The etch step (*N)2(*NH)SiF + COF2(g) → (*N)2SiF2 + *NH(COF) (COF2 breaking the Si-N back bond (to *NH)) on β-Si$_{3}$N$_{4}$ (0001) slab with 6.0 surface NH$_{2}$ and 6.0 surface NH per square nanometer (in-plane supercell area: 1.50 nm2) was studied in RPBE//r2SCAN+rVV10 (remark: not checked against measurements; other bonds change too), where its E$_{rxn}$ at the lowest-energy site found, separated reactants → product equals 1.88 eV. the elementary step RhCl3* + B* → RhCl2* + BCl* on Rh(111) was studied in harmonic transition-state theory on optB88-vdW//rev-vdW-DF2 (remark: the same calculation in rev-vdW-DF2 missed its lab check on barriers), where its log10 of the site-normalized forward rate constant in s⁻¹ at unit coverages, 200 °C equals 7.5, its log10 of the site-normalized forward rate constant in s⁻¹ at unit coverages, 300 °C equals 8.4, its log10 of the site-normalized forward rate constant in s⁻¹ at unit coverages, 400 °C equals 9.0 and its log10 of the backward rate constant in site⁻¹ s⁻¹ at 300 °C and unit coverages equals 3.5. bcc Mo(110) with one adsorbed H atom per cell (112 Å² surface cell) was studied in LAK + Boltzmann transport (remark: the same calculation in r2SCAN missed its lab check), where its fraction of drift momentum lost in surface scattering, 1 - p (0 if specular) equals 0.177, its surface-scattering contribution to the resistivity–thickness product per surface, thick-film limit, averaged over current directions equals 1.93 μΩ cm nm, its Δρ·d per surface, thick-film limit, I ∥ [001] equals 2.33 μΩ cm nm, its Δρ·d per surface, thick-film limit, I ∥ [1$\bar{1}$0] equals 1.54 μΩ cm nm, its diffuse scattering cross section per defect equals 9.4 Å² and its Δ(ρd) at 1 defect/nm², relative to the clean surface equals 1.03 μΩ cm nm. layered hexagonal Al$_{0.75}$Sc$_{0.25}$N (layers constrained to be planar) doped with 18.8% Be on the cation sublattice and charge-compensated by 6.25% vacancies on the N sublattice (fully relaxed, single Al$_{27}$Sc$_{12}$Be$_{9}$N$_{45}$ SQS) was studied in DFT (LDA) (remark: not checked against measurements), where its energy difference from the wurtzite phase, E − E$_{wurtzite}$ equals 46.4 meV per formula unit.